Simulation summary

HSE06 (relaxed in HSE06) run on an O vacancy in amorphous In-Ga-Zn oxide (In:Ga:Zn = 1:1:4), mean over sites (remark: a learned potential made the glass; probably too shallow; leaves out levels buried in the valence band, so may be too shallow; some of its traps are shallow in r2SCAN, and may ionise in a larger cell) finished: ε_def − E_CBM (occupied Kohn-Sham level), q = 0 = -1.44 eV
HSE06 run on V_O in a-In-Ga-Zn-O (In:Ga:Zn = 2:1:1), averaged over sites (remark: a learned potential made the glass; probably too shallow; leaves out levels buried in the valence band, so may be too shallow; some of its traps are shallow in r2SCAN, and may ionise in a larger cell) finished: ε_def − E_CBM (occupied Kohn-Sham level), q = 0 = -1.26 eV
r²SCAN run on hydrogen interstitial defect in amorphous In-Ga-Zn oxide of metal composition In:Ga:Zn = 4:2:3, averaged over sites (remark: a learned potential made the glass; not checked against measurements; leaves out levels buried in the valence band, so may be too shallow; some of its traps are shallow in r2SCAN, and may ionise in a larger cell) finished: filled Kohn-Sham defect level relative to the conduction band minimum (charge -1, as a hydroxyl beside two trapped electrons) = -0.17 eV
HSE06 run on interstitial H in amorphous In-Zn oxide (In:Zn = 1:3), mean over sites (remark: a learned potential made the glass; not checked against measurements; leaves out levels buried in the valence band, so may be too shallow; some of its traps are shallow in r2SCAN, and may ionise in a larger cell) finished: filled Kohn-Sham defect level relative to the conduction band minimum (charge -1, as a hydroxyl beside two trapped electrons) = -0.39 eV
HSE06 run on substitutional H on an O site in amorphous indium gallium oxide (In/Ga = 1/2), average of 3 sites, each surrounded by 1 In + 3 Ga (remark: a learned potential made the glass; not checked against measurements; leaves out levels buried in the valence band; some of its traps are shallow in r2SCAN, and may ionise in a larger cell) finished: ε_def − E_CBM (occupied Kohn-Sham level), q = -1 = -1.19 eV
HSE06 run on vacant O site in amorphous In–Zn oxide (In:Zn = 1:1), 6 sites averaged, 1 In and 3 Zn around the O site (remark: a learned potential made the glass; probably too shallow; leaves out levels buried in the valence band; some of its traps are shallow in r2SCAN, and may ionise in a larger cell) finished: ε_def − E_CBM (occupied Kohn-Sham level), q = 0 = -0.86 eV
r²SCAN run on V_OH defect (one H inside an O vacancy) in amorphous InGaZnO4, averaged over sites (remark: a learned potential made the glass; not checked against measurements; leaves out levels buried in the valence band, so may be too shallow; some of its traps are shallow in r2SCAN, and may ionise in a larger cell) finished: ε_def − E_CBM (occupied Kohn-Sham level), q = -1 = -0.18 eV
r²SCAN run on interstitial H in amorphous In-Ga-Zn oxide (In:Ga:Zn = 1:3:2), mean over sites (remark: a learned potential made the glass; not checked against measurements; leaves out levels buried in the valence band, so may be too shallow; some of its traps are shallow in r2SCAN, and may ionise in a larger cell) finished: filled Kohn-Sham defect level relative to the conduction band minimum (charge -1, as a hydroxyl beside two trapped electrons) = -0.62 eV
HSE06 (relaxed in HSE06) run on amorphous indium zinc oxide (In:Zn = 1:2 in atomic ratio) with interstitial hydrogen, averaged over sites (remark: a learned potential made the glass; not checked against measurements; leaves out levels buried in the valence band, so may be too shallow; some of its traps are shallow in r2SCAN, and may ionise in a larger cell) finished: filled Kohn-Sham defect level relative to the conduction band minimum (charge -1, as a hydroxyl beside two trapped electrons) = -0.66 eV
r²SCAN run on an O vacancy in amorphous Ga-Zn oxide (Ga:Zn = 1:5), mean over sites (remark: a learned potential made the glass; probably too shallow; leaves out levels buried in the valence band, so may be too shallow) finished: ε_def − E_CBM (occupied Kohn-Sham level), q = 0 = -0.88 eV
HSE06 run on hydrogen interstitial defect in amorphous In-Ga-Zn oxide of metal composition In:Ga:Zn = 2:1:3, averaged over sites (remark: a learned potential made the glass; not checked against measurements; leaves out levels buried in the valence band, so may be too shallow; some of its traps are shallow in r2SCAN, and may ionise in a larger cell) finished: filled Kohn-Sham defect level relative to the conduction band minimum (charge -1, as a hydroxyl beside two trapped electrons) = -0.70 eV
HSE06 (relaxed in HSE06) run on V_O in a-In-Ga-Zn-O (In:Ga:Zn = 3:1:1), averaged over sites (remark: a learned potential made the glass; probably too shallow; leaves out levels buried in the valence band, so may be too shallow; some of its traps are shallow in r2SCAN, and may ionise in a larger cell) finished: ε_def − E_CBM (occupied Kohn-Sham level), q = 0 = -1.12 eV